crystal; system; functional; remark; result
a shorted capacitor of polar (Pca21) Hf0.5Zr0.5O2 (111) between Ir(111) electrodes; 6 cation planes thick, ordered alloy, fcc Ir strained to fit the film, abrupt single-domain model, polarization counted from cubic fluorite, polarized from bottom to top, with one O vacancy just above cation plane 5 from the bottom (by its place in the cubic fluorite), on a site that is threefold in the bulk, one per 45 Å², neutral cell, planes counted from the interface that the polarization points away from; r2SCAN+rVV10; "not checked against measurements; the vacancy moved to another sort of site, and these values are for that one"; "N(EF) in cation plane 1 0.053 per eV per cation; N(EF) in cation plane 2 0.0032 per eV per cation; N(EF) in cation plane 3 0.00018 per eV per cation; N(EF) in cation plane 4 0.00024 per eV per cation; N(EF) in cation plane 5 0.0045 per eV per cation; N(EF) in cation plane 6 0.084 per eV per cation"
(100)-oriented t-ZrO2 (P42/nmc) between two ruthenium (0001) electrodes shorted together; 8 cation planes thick, clamped to the polar phase's lattice, pseudocubic indices, fourfold axis in the plane along the polar phase's long axis, hcp Ru strained to fit the film, abrupt single-domain model, planes counted from an interface, mean of both sides; r2SCAN+rVV10; "not checked against measurements; the electrode is strained by up to 5.5%; the film's middle turned polar"; "N(EF) in cation plane 1 0.0985 per eV per cation; N(EF) in cation plane 2 0.0046 per eV per cation; N(EF) in cation plane 3 0.000405 per eV per cation; N(EF) in cation plane 4 2.6e-05 per eV per cation"